With r2SCAN+rVV10, we obtain for a substrate-free HfO2 film 4 cation layers thick, cut parallel to the (001) plane of the antipolar Pbca crystal (indexing cell: 10.0 × 5.2 × 5.0 Å, adsorbates: none) (remark: the same calculation in HSE06 missed its lab check; the k-mesh can miss a band edge) an ionisation energy (from the bulk band edge, mean of both faces) of 6.76 eV.